4H-CSi, Si antisite on the C site complexed with Si-site vanadium, 4H polytype, +1 charge state, at the C site with 4 Si neighbors at 1.89 Å and the Si site with 4 C neighbors at 1.88–1.89 Å; r²SCAN (remark: such values missed their lab check); C 1s ΔBE (initial state, defective minus perfect crystal, 3-atom average at 2.2 Å from the defect center) 0.64 eV; C 1s BE(defective) − BE(pristine), initial state only, 4-atom mean for the lower-valued of 2 kinds of site at 3.5 Å from the defect centre 0.28 eV; C 1s BE shift vs. defect-free bulk in the initial-state approximation (single atom 3.5 Å from the defect centre, higher-valued of 2 environments at this distance) 1.34 eV
Al(N(CH₃)₂)2(acac) on Al/Ru-terminated RuAl(110), acac: acetylacetonate; rev-vdW-DF2; change in zero-point energy upon adsorption 0.01 eV; q_ads (Bader) -0.70 e; ΔΦ upon adsorption (1 adsorbate per 1.77 nm²) -0.85 eV; highest harmonic vibrational frequency of the adsorbate 3099 cm^-1
one HF molecule on free-standing graphene with a hexavacancy formed by removing one six-membered ring, dissociatively chemisorbed; r²SCAN+rVV10 (remark: one such state, which may not be the lowest); centre-of-mass height above the mid-plane of the sheet 0.32 Å; centre-of-mass distance from the centre of the defect measured parallel to the sheet 1.54 Å; Bader charge of the molecule's atoms together -0.56 e; min. r(H_mol···C_sheet) 1.07 Å; min. r(F_mol···C_sheet) 1.35 Å; F-H distance between the molecule's formerly bonded atoms 1.916 Å
bare C54-TiSi2(001), C atom (bonded to O and Co, and to 2 Si and Ti of the surface; one of 4 alike) of intact adsorbed dicobalt hexacarbonyl tert-butylacetylene, coverage 0.64 per nm²; RPBE ΔSCF on r²SCAN+rVV10 geometries (remark: not checked against measurements; the thin slab distorts; the surface is metastable, as it has a lower form; partly dissociated, with a bond stretched by over 18%); core-level C 1s binding-energy shift (relative to C bonded to O and Co in gaseous CCTBA, a mean over 6 such atoms, after adding the adsorbate-free surface's work function) -4.68 eV
Cu₂O (space group Pn3̄m), Ge diffusing interstitially, path: the lowest for long-range travel, charge +2; r²SCAN (remark: a rival form or path lies close; not checked against measurements); E_m(ΔV/V_0 = -1.5%, hydrostatic strain) 0.186 eV; E_m(ΔV/V_0 = +1.5%, hydrostatic strain) 0.360 eV; diffusion barrier with -2% equibiaxial strain applied in the (001) plane (most favourable orientation) 0.271 eV; diffusion barrier with +2% equibiaxial strain applied in the (001) plane (most favourable orientation) 0.316 eV; activation energy for migration in the most favorable orientation, uniaxially stressed along [110] to -1% strain 0.276 eV; activation energy for migration in the most favorable orientation, uniaxially stressed along [110] to +1% strain 0.278 eV
monoclinic HfO₂, Hf-site Ba complexed with O-site F (Ba_{Hf}–F_{O}), 3-coordinate O site, mean O–Hf bond length 2.08 Å, spin-only moments 1 μB (charge +2) and 0 μB (charge +1); r²SCAN (remark: one charge would lose its carrier to a band; such values missed their lab check); ħω_eff, charge state q = +2, along the +2/+1 configuration coordinate 20 meV; structural relaxation energy of the q = +1 state from the atomic positions of the q = +2 state 1.21 eV; Huang-Rhys parameter for charge state +1, from the relaxed geometry of charge state +2 36; ħω_eff, charge state q = +1, along the +2/+1 configuration coordinate 28 meV; free-to-bound emission linewidth at 0 K (electron capture in charge state +2) 0.56 eV
SiH₃Cl* → SiH₂Cl* + H* on Co/Si-terminated CoSi(100) with 2.6 acac per nm², 1.56 nm² cell, acac: acetylacetonate; harmonic transition-state theory on rev-vdW-DF2 (remark: this method missed its lab check on clean surfaces' barriers; the barrier may be too high, as the path starts above the reactants' lowest state); decadic logarithm of the forward rate coefficient in s⁻¹ at 200 °C 9.2; decadic logarithm of the forward rate coefficient in s⁻¹ at 300 °C 9.9; decadic logarithm of the forward rate coefficient in s⁻¹ at 400 °C 10.5; log10 of the site-normalized backward rate constant in s⁻¹ at unit coverages, 300 °C 6.4; log10 of the unblocked reaction probability per gas-surface encounter at 300 °C (no blocking by the layer) -2.7
B1 MgO, Mg-site Ti (Ti_{Mg}), charge +1, spin 1/2, about D4h symmetry; HSE; summed spin population Σρ(Mg) 0.01 electrons; summed spin population Σρ(O) 0.10 electrons; summed spin population Σρ(Ti) 0.89 electrons